bare Ru(0001), reaction [CH3S]* + Hf(NMe2)4 → NMe2* + [CH3S]Hf(NMe2)3 (Hf(NMe2)4 = tetrakis(dimethylamido)hafnium) at a full inhibitor layer of methanethiol (bound by MeSH → CH3S* + ½ H2; 6.3 per nm²), less one molecule per cell,, 1.57 nm² cell by rev-vdW-DF2//r²SCAN+rVV10 (remark: not checked against measurements) -> ΔE, separated reactants → separated products 1.57 eV
the reaction HCOOH* → HCOO* + H* on Mo(110) precovered with 5.3 Br per nm², 1.12 nm² cell by r²SCAN+rVV10//rev-vdW-DF2 (remark: not checked against measurements; the layer rearranges into a higher form than its reference, and a lower one may exist) -> reaction energy relative to isolated adsorbed species, without coadsorbate interactions -1.11 eV
amorphous SiO$_{2}$ film surface with an areal OH density of 4.1/nm², reaction [C4H10O3P]* + Mo(CO)6 → [C4H10O3P]Mo(CO)5* + CO at a full inhibitor layer of butylphosphonic acid (bound by BuPO3H2 + OH* → PC4H10O3* + H2O; 3.4 per nm²), 1.45 nm² supercell by rev-vdW-DF2//r²SCAN+rVV10 (remark: not checked against measurements; one patch of a glass that a learned potential made; the slab has a lower form) -> reaction energy to the adsorbed products, relative to the separated reactants 0.65 eV